DFT results

Q: What does r2SCAN+rVV10 give for a RuB₂(110) [Pmmn]/SrZn₂As₂(101̄1) [P3̄m1] junction?
A: The d_min (film–substrate) is 2.20 Å and the interface dipole is 1.83 eV.

Q: What does r2SCAN with HSE06 band edges give for Bi₃Co in contact with a-HfSiO₄ (remark: a learned potential made the glass; doubtful)?
A: The p-SBH is 4.46 eV.

Q: What does r2SCAN+rVV10 give for a BaO(100) [Fm3̄m]/BeTe(100) [F4̄3m] junction, lattice match 2?
A: The interfacial work of separation is 1.71 J/m2, the d_min (film–substrate) is 1.50 Å and the interface dipole is -3.78 eV.

Task: estimate the r2SCAN with hybrid band edges result for the a-Zr₀.₆Sc₀.₄O₁.₈/4H-SiC heterojunction (remark: a learned potential made the glass).
Answer: ΔEv (semiconductor relative to the insulator) 2.12 eV

Q: What does r2SCAN+rVV10 give for Pnma P2O5(100) on Pm-3m BaSnO3(110)?
A: The interfacial work of separation is 1.25 J/m2, the d_min (film–substrate) is 1.51 Å and the interface dipole is 1.49 eV.

Q: What does a dielectric-dependent hybrid + spin-orbit coupling give for the KTa₀.₅Sb₀.₅O₃/Sr₀.₅Pb₀.₅TiO₃ heterojunction on a (001) Sr₀.₅Pb₀.₅TiO₃ substrate?
A: The ΔEv (first layer relative to the second layer) is -1.64 eV, the calculated bandgap of the first layer is 5.40 eV and the calculated bandgap of the second layer is 2.64 eV.

Task: estimate the r2SCAN+rVV10 with HSE06 band edges result for the WSeS/WS₂ vdW heterojunction.
Answer: ΔEc (top layer relative to the bottom layer) -0.193 eV

Q: What does r2SCAN+rVV10 give for a Mg₄Ta₂O₉(0001) [P3̄c1]/InSb(111)A [F4̄3m] junction?
A: The interfacial work of separation is 0.619 J/m2, the d_min (film–substrate) is 2.50 Å and the interface dipole is -1.11 eV.

Task: estimate the GGA-PBEsol result for Hf₂Ti₂N₃ (space group C2/m).
Answer: B0 231 GPa

Task: estimate the r2SCAN+rVV10 result for an In(110) [I4/mmm]/Ti₅Si₃(101̄0) [P6₃/mcm] junction.
Answer: interfacial work of separation 2.67 J/m2, d_min (film–substrate) 2.69 Å and Φ(film) − Φ(substrate) 0.474 eV

Q: What does r2SCAN+rVV10 give for monolayer MoTe2 on TaSe2?
A: The unrelaxed W_sep is 0.342 J/m2, the equilibrium interlayer distance deq is 3.46 Å, the work function Φ of the contact is 5.62 eV and the vacuum level with the sheet relative to that without it is -0.558 eV.

Task: estimate the r²SCAN result for the a-Hf₂La₂O₇/GaN heterojunction (remark: a learned potential made the glass).
Answer: dielectric film density 7.39 g/cm^3 and insulator ε∞ 4.08

Task: estimate the r²SCAN result for Co-doped Cu.
Answer: sensitivity of stacking-fault energy to solute concentration 5.64 mJ/m² per at.%, solute-free stacking fault energy 51.1 mJ/m² and change in crystal volume due to one solute atom 0.419 Å³

Task: estimate the r2SCAN+rVV10 result for an YTaO₄(001) [P2/c]/Ca₃BN₃(110) [P4/mmm] junction.
Answer: interfacial work of separation 1.23 J/m2, d_min (film–substrate) 2.00 Å and interface dipole 1.82 eV

Q: What does r2SCAN+rVV10 give for a HfN(100) [Fm3̄m]/Mo(100) [Im3̄m] junction, lattice match 2?
A: The interfacial work of separation is 3.05 J/m2, the d_min (film–substrate) is 2.51 Å and the Φ(film) − Φ(substrate) is -1.58 eV.

Q: What does r2SCAN+rVV10 give for a TaC(100) [Fm3̄m]/SiC(110) [F4̄3m] junction?
A: The d_min (film–substrate) is 1.53 Å and the interface dipole is -1.39 eV.